Calculated properties

compound  case  functional  remark  result
bond-breaking step that turns adsorbed CH3CCHC(CH3)O into adsorbed CH3C(O)CHCCH2 plus hydrogen adatom on Al/Ru-terminated RuAl(110)  -  harmonic transition-state theory on rev-vdW-DF2  this method missed its lab check on barriers  lg(k_fwd/s⁻¹) at 200 °C 10.9; lg(k_fwd/s⁻¹) at 300 °C 11.3; lg(k_fwd/s⁻¹) at 400 °C 11.5; log10 of the reverse rate constant in s⁻¹ at 300 °C, per site at unit coverages 7.5
the reaction Ni(iPr-amd)2* → Ni(CH3CH(CH3)NC(CH3)NC(CH3)CH3)(iPr-amd)* + H* on Al/Ni-terminated NiAl(110) precovered with 0.6 iPr-amd per nm²  1.64 nm² cell, iPr-amd: N,N'-diisopropylacetamidinate  harmonic transition-state theory on r²SCAN+rVV10//rev-vdW-DF2  the same calculation in rev-vdW-DF2 missed its lab check on clean surfaces' barriers; the layer rearranges into a higher form than its reference, and a lower one may exist; may be too fast, as any rise to the separated fragments isn't counted  lg(k_fwd/s⁻¹) at 200 °C 0.9; lg(k_fwd/s⁻¹) at 300 °C 3.1; lg(k_fwd/s⁻¹) at 400 °C 4.6
elementary step CHC(O)O* + O* → CC(O)O* + OH* on Ir(100)  -  harmonic transition-state theory on rev-vdW-DF2  this method missed its lab check on barriers  log10(kf/s⁻¹) at 200 °C, per site at unit coverages 6.4; log10(kf/s⁻¹) at 300 °C, per site at unit coverages 7.6; log10(kf/s⁻¹) at 400 °C, per site at unit coverages 8.4; log10 of the reverse rate constant in s⁻¹ at 300 °C, per site at unit coverages 8.8
dissociation of adsorbed CH3OH into adsorbed CH3O and H on Ru(0001) with 1.9 preadsorbed Cp ligands per nm²  simulation cell of 1.59 nm² in the surface plane  harmonic transition-state theory on rev-vdW-DF2  this method missed its lab check on clean surfaces' barriers  lg(k_fwd/s⁻¹) at 200 °C 9.5; lg(k_fwd/s⁻¹) at 300 °C 10.0; lg(k_fwd/s⁻¹) at 400 °C 10.4; log10 of the reverse rate constant in s⁻¹ at 300 °C, per site at unit coverages 3.6
reaction Hf(HN(CH3)2)CpN* → HfCpN* + HN(CH3)2* on Hf/N-terminated HfN(100)  -  harmonic transition-state theory on r²SCAN+rVV10//rev-vdW-DF2  the same calculation in rev-vdW-DF2 missed its lab check on barriers  lg(k_fwd/s⁻¹) at 200 °C 8.9; lg(k_fwd/s⁻¹) at 300 °C 9.6; lg(k_fwd/s⁻¹) at 400 °C 10.0; log10 of the reverse rate constant in s⁻¹ at 300 °C, per site at unit coverages 5.3
reaction AlH3(N(CH3)3)* → AlH2(N(CH3)3)* + H* on Al/Co-terminated CoAl(110) precovered with 3.3 CH2CHCH2 per nm²  simulation cell of 0.91 nm² in the surface plane  harmonic transition-state theory on r²SCAN+rVV10//rev-vdW-DF2  the same calculation in rev-vdW-DF2 missed its lab check on clean surfaces' barriers; the slab's lower magnetic state isn't used; may be too fast, as any rise to the separated fragments isn't counted  lg(k_fwd/s⁻¹) at 200 °C 10.4; lg(k_fwd/s⁻¹) at 300 °C 10.9; lg(k_fwd/s⁻¹) at 400 °C 11.3; common logarithm of the reaction probability per surface collision from the gas phase at 300 °C, layer blocking not included 0.0
ligand-release step Mo((CH3)3CN)2(N(CH3)2)2_ads → Mo((CH3)3CN)2(N(CH3)2)_ads + N(CH3)2_ads on Si-precovered Mo(321) (5.4 Si per nm²)  simulation cell of 1.67 nm² in the surface plane  harmonic transition-state theory on r²SCAN+rVV10//rev-vdW-DF2  the same calculation in rev-vdW-DF2 missed its lab check on clean surfaces' barriers; may be too fast, as any rise to the separated fragments isn't counted  lg(k_fwd/s⁻¹) at 200 °C 12.6; lg(k_fwd/s⁻¹) at 300 °C 12.7; lg(k_fwd/s⁻¹) at 400 °C 12.8; log10 of the reaction probability per gas-surface collision at 300 °C 0.0
reaction Ru(CO)2* → Ru(CO)* + CO* on Ru/Si-terminated CsCl-type RuSi(110) precovered with 8.2 SiCl per nm²  simulation cell of 0.97 nm² in the surface plane  harmonic transition-state theory on rev-vdW-DF2  this method missed its lab check on clean surfaces' barriers; the surface itself rearranges; the layer rearranges into a higher form than its reference, and a lower one may exist; the layer has a lower arrangement that the search missed; the barrier may be too high, as the path starts above the reactants' lowest state; the search may have missed a lower arrangement of the layer; the layer is metastable; no saddle was found on the path  lg(k_fwd/s⁻¹) at 200 °C 4.7; lg(k_fwd/s⁻¹) at 300 °C 6.2; lg(k_fwd/s⁻¹) at 400 °C 7.3